Calculated properties

r2SCAN predicts that Fe2AlB2 MAB phase has an E_f of -0.31 eV atom⁻¹.
r2SCAN+rVV10 gives Sb4Te3 in R-3m, no. 166 an E_f of -0.09 eV atom⁻¹.